{"compound": "AlAu₅", "space_group": "#123", "system": "+1.6% biaxial strain parallel to (001)", "method": "GGA-PBEsol", "near-Fermi-level density of states (DOS, window half-width ≈ 0.2 eV) [states/eV per atom]": 0.297, "direction-averaged in-plane stress σip (positive for tension) [GPa]": 2.163}
{"compound": "RhMo₃", "space_group": "#223", "system": "+1.5% (110) biaxial strain, out-of-plane dimension fixed", "method": "r²SCAN", "average nearest-neighbor distance [Å]": 2.573, "d_min(Rh–first shell) [Å]": 2.783, "longest Rh bond length in the first coordination shell [Å]": 2.810}
{"compound": "VPtS4", "space_group": "P-3m1", "method": "rev-vdW-DF2", "largest on-site spin moment [μ_B]": 1.115}
{"compound": "Mo₂WTaC₄", "space_group": "#156", "system": "-1% biaxial strain parallel to (0001)", "method": "revTPSS", "near-Fermi-level density of states (DOS, window half-width ≈ 0.2 eV) [states/eV per atom]": 0.344}